First-principles data

Compound	Symmetry	Case	experiment	Theory	Result
stannite CdCu2SiTe4	-	gap: own, wavelength: 589, thickness: 500	-	r2SCAN with independent particles and HSEsol's gap	difference in optical absorption threshold between polarizations 0.02 eV; abs. coeff. (589 nm) 9.54 per μm; photovoltaic efficiency limit for an absorber thickness of 500 nm 30.8 %; independent-particle electronic dielectric constant 9.58
BiO2	C2/c	-	-	r2SCAN with independent particles and HSE06's gap	difference in optical absorption threshold between polarizations 0.21 eV; independent-particle electronic dielectric constant 5.56; photovoltaic efficiency limit for an absorber thickness of 500 nm 13.2 %; abs. coeff. (589 nm) 0.00 per μm
Ba3W2O9	C2/c	gap: HSE06, wavelength: 589, thickness: 500	-	r2SCAN with independent particles and HSE06's gap	difference in optical absorption threshold between polarizations 0.36 eV; abs. coeff. (589 nm) 0.00 per μm; photovoltaic efficiency limit for an absorber thickness of 500 nm 0.0 %; independent-particle electronic dielectric constant 4.44; constringence 29.2
NNd3S3	Pnma	-	-	r2SCAN with independent particles and HSE06's gap	difference in optical absorption threshold between polarizations 0.25 eV; independent-particle electronic dielectric constant 6.62; photovoltaic efficiency limit for an absorber thickness of 500 nm 9.6 %; abs. coeff. (589 nm) 0.00 per μm
lanthanum vanadium oxide (La3VO6)	Cmc21	-	-	r2SCAN+U with independent particles and r2SCAN+U's gap	difference in optical absorption threshold between polarizations 0.02 eV; independent-particle electronic dielectric constant 4.45; abs. coeff. (589 nm) 2.40 per μm; photovoltaic efficiency limit for an absorber thickness of 50 nm 4.6 %
Ba2In2O5	Ima2	-	-	r2SCAN with independent particles and HSE06's gap	difference in optical absorption threshold between polarizations 0.16 eV; independent-particle electronic dielectric constant 3.93; photovoltaic efficiency limit for an absorber thickness of 500 nm 3.3 %; abs. coeff. (589 nm) 0.00 per μm
AgCu6Mo5O24V	P1	gap: HSE06, wavelength: 589, thickness: 30	-	r2SCAN+U with independent particles and HSE06's gap	difference in optical absorption threshold between polarizations 0.00 eV; abs. coeff. (589 nm) 0.00 per μm; photovoltaic efficiency limit for an absorber thickness of 30 nm 3.9 %; independent-particle electronic dielectric constant 4.48
FeO (iron monoxide)	C2/c	gap: own, wavelength: 633, thickness: 200	FeO (Fm-3m): electronic permittivity = 11.13 (298 K, IR reflectivity)	r2SCAN+U with independent particles and r2SCAN+U's gap	difference in optical absorption threshold between polarizations 0.31 eV; abs. coeff. (633 nm) 0.01 per μm; photovoltaic efficiency limit for an absorber thickness of 200 nm 2.4 %; independent-particle electronic dielectric constant 4.97
HfVO4	C2/m	-	-	r2SCAN+U with independent particles and r2SCAN+U's gap	difference in optical absorption threshold between polarizations 0.37 eV; independent-particle electronic dielectric constant 4.91; abs. coeff. (589 nm) 2.95 per μm; photovoltaic efficiency limit for an absorber thickness of 30 nm 3.31 %
ClHg2P3	C2/c	gap: own, wavelength: 1550, thickness: 500	-	r2SCAN with independent particles and r2SCAN+rVV10's gap	difference in optical absorption threshold between polarizations 0.02 eV; abs. coeff. (1550 nm) 0.00 per μm; photovoltaic efficiency limit for an absorber thickness of 500 nm 16.1 %; independent-particle electronic dielectric constant 10.45
Si3As4	P-43m	gap: own, wavelength: 589, thickness: 500	-	r2SCAN with independent particles and r2SCANh's gap	difference in optical absorption threshold between polarizations 0.00 eV; abs. coeff. (589 nm) 10.69 per μm; photovoltaic efficiency limit for an absorber thickness of 500 nm 24.8 %; independent-particle electronic dielectric constant 12.53
AgAlO2	Pna21	gap: HSE06, wavelength: 589, thickness: 500	-	r2SCAN with independent particles and HSE06's gap	difference in optical absorption threshold between polarizations 0.20 eV; abs. coeff. (589 nm) 0.00 per μm; photovoltaic efficiency limit for an absorber thickness of 500 nm 6.3 %; independent-particle electronic dielectric constant 3.54
SbScTe3	Pnma	-	-	r2SCAN+D4 with independent particles and HSE06's gap	difference in optical absorption threshold between polarizations 0.11 eV; photovoltaic efficiency limit for an absorber thickness of 500 nm 28.9 %; independent-particle electronic dielectric constant 12.66; abs. coeff. (589 nm) 24.28 per μm
GeNiO6Te	P42nm	gap: HSE06, wavelength: 413, thickness: 200	-	r2SCAN+U with independent particles and HSE06's gap	difference in optical absorption threshold between polarizations 0.42 eV; abs. coeff. (413 nm) 0.11 per μm; photovoltaic efficiency limit for an absorber thickness of 200 nm 1.1 %; independent-particle electronic dielectric constant 4.10
Bi3SbTe6	P21/m	-	-	r2SCAN with independent particles and HSE06's gap	difference in optical absorption threshold between polarizations 0.16 eV; independent-particle electronic dielectric constant 18.82; photovoltaic efficiency limit for an absorber thickness of 500 nm 26.7 %; abs. coeff. (589 nm) 46.15 per μm
Cu2Ga2Te3S	C2	gap: own, wavelength: 589, thickness: 500	-	r2SCAN with independent particles and HSEsol's gap	difference in optical absorption threshold between polarizations 0.14 eV; abs. coeff. (589 nm) 5.18 per μm; photovoltaic efficiency limit for an absorber thickness of 500 nm 28.0 %; independent-particle electronic dielectric constant 9.30
TiSnO4	Cmmm	gap: HSE06, wavelength: 589, thickness: 500	-	r2SCAN with independent particles and HSE06's gap	difference in optical absorption threshold between polarizations 0.45 eV; abs. coeff. (589 nm) 0.00 per μm; photovoltaic efficiency limit for an absorber thickness of 500 nm 0.0 %; independent-particle electronic dielectric constant 4.64; constringence 23.9
ClSbSr2	I41/amd	-	-	r2SCAN with independent particles and G0W0's gap	difference in optical absorption threshold between polarizations 0.40 eV; independent-particle electronic dielectric constant 5.41; photovoltaic efficiency limit for an absorber thickness of 30 nm 7.0 %; abs. coeff. (589 nm) 0.00 per μm
magnesium zinc telluride (MgZn4Te5)	I-4	gap: own, wavelength: 1550, thickness: 500	-	r2SCAN with independent particles and HSEsol's gap	difference in optical absorption threshold between polarizations 0.00 eV; abs. coeff. (1550 nm) 0.00 per μm; photovoltaic efficiency limit for an absorber thickness of 500 nm 12.9 %; independent-particle electronic dielectric constant 7.02
GaNaO5Te	C2/c	gap: HSE06, wavelength: 589, thickness: 500	-	r2SCAN with independent particles and HSE06's gap	difference in optical absorption threshold between polarizations 0.24 eV; abs. coeff. (589 nm) 0.00 per μm; photovoltaic efficiency limit for an absorber thickness of 500 nm 0.0 %; independent-particle electronic dielectric constant 3.16; constringence 38.5
2H-tungsten(IV) telluride	-	-	-	r2SCAN with independent particles and HSE06's gap	difference in optical absorption threshold between polarizations 0.35 eV; independent-particle electronic dielectric constant 14.54; photovoltaic efficiency limit for an absorber thickness of 500 nm 25.2 %; abs. coeff. (589 nm) 24.13 per μm
Sr(IO3)2·H2O	P21/c	gap: HSE06, wavelength: 589, thickness: 500	-	r2SCAN with independent particles and HSE06's gap	difference in optical absorption threshold between polarizations 0.16 eV; abs. coeff. (589 nm) 0.00 per μm; photovoltaic efficiency limit for an absorber thickness of 500 nm 0.0 %; independent-particle electronic dielectric constant 3.28; constringence 35.7
AlBCu2Se4	I-4	gap: own, wavelength: 589, thickness: 500	-	r2SCAN with independent particles and r2SCANh's gap	difference in optical absorption threshold between polarizations 0.15 eV; abs. coeff. (589 nm) 0.00 per μm; photovoltaic efficiency limit for an absorber thickness of 500 nm 8.5 %; independent-particle electronic dielectric constant 7.15
Sb3Te6Y	R3m	-	-	r2SCAN+D4 with independent particles and HSE06's gap	difference in optical absorption threshold between polarizations 0.02 eV; photovoltaic efficiency limit for an absorber thickness of 500 nm 22.7 %; independent-particle electronic dielectric constant 25.34; abs. coeff. (589 nm) 70.79 per μm
Ag2GeHgS3Te	Cm	gap: own, wavelength: 2000, thickness: 500	-	r2SCAN with independent particles and r2SCANh's gap	difference in optical absorption threshold between polarizations 0.46 eV; abs. coeff. (2000 nm) 0.00 per μm; photovoltaic efficiency limit for an absorber thickness of 500 nm 22.3 %; independent-particle electronic dielectric constant 8.08
Bi2Ca3La2O12Sr	P1	gap: own, wavelength: 589, thickness: 500	-	r2SCAN with independent particles and r2SCANh's gap	difference in optical absorption threshold between polarizations 0.06 eV; abs. coeff. (589 nm) 0.00 per μm; photovoltaic efficiency limit for an absorber thickness of 500 nm 0.0 %; independent-particle electronic dielectric constant 4.00; constringence 26.1
alpha-MnMoO4-type chromium(III) vanadate	-	gap: own, wavelength: 400, thickness: 500	-	r2SCAN+U with independent particles and r2SCAN+U's gap	difference in optical absorption threshold between polarizations 0.12 eV; abs. coeff. (400 nm) 18.98 per μm; photovoltaic efficiency limit for an absorber thickness of 500 nm 12.8 %; independent-particle electronic dielectric constant 5.89
Cu2HgSiS4	I-42m	-	-	r2SCAN+rVV10 with independent particles and HSE06's gap	difference in optical absorption threshold between polarizations 0.01 eV; independent-particle electronic dielectric constant 7.36; photovoltaic efficiency limit for an absorber thickness of 500 nm 29.1 %; abs. coeff. (589 nm) 4.50 per μm
wolframite-type manganese(II) molybdate	P2/c	-	-	r2SCAN+U with independent particles and r2SCAN+U's gap	difference in optical absorption threshold between polarizations 0.15 eV; independent-particle electronic dielectric constant 6.94; abs. coeff. (589 nm) 8.59 per μm; photovoltaic efficiency limit for an absorber thickness of 30 nm 12.96 %
lanthanum zinc oxide (La2Zn2O5)	Pnma	gap: HSE06, wavelength: 589, thickness: 500	-	r2SCAN with independent particles and HSE06's gap	difference in optical absorption threshold between polarizations 0.27 eV; abs. coeff. (589 nm) 0.00 per μm; photovoltaic efficiency limit for an absorber thickness of 500 nm 0.0 %; independent-particle electronic dielectric constant 4.07; constringence 35.8
Al2SiTe	I-42d	-	-	r2SCAN+rVV10 with independent particles and HSE06's gap	difference in optical absorption threshold between polarizations 0.06 eV; independent-particle electronic dielectric constant 9.39; photovoltaic efficiency limit for an absorber thickness of 500 nm 7.8 %; abs. coeff. (589 nm) 0.03 per μm
Ba2GeTe2Se2	P21/m	-	-	r2SCAN with independent particles and HSE06's gap	difference in optical absorption threshold between polarizations 0.54 eV; independent-particle electronic dielectric constant 6.49; photovoltaic efficiency limit for an absorber thickness of 500 nm 20.8 %; abs. coeff. (589 nm) 1.34 per μm